second transition state in the aqueous oxidation of the Si-Sn bond of SiH2(OH)-SnH3 (a cluster model of SiGeSn) by H2O2, 3 further explicit waters, etchant at 1 mol/L, multistep oxidation; at this point: 2 H transfers
functional: ωB97M-V/SMD//B3LYP-D4
Si-Sn Wiberg bond order (bond to the leaving group): 0.86
intrinsic atomic orbital charge on the central Si: 0.85 e
intrinsic atomic orbital charge on the leaving Sn: 0.36 e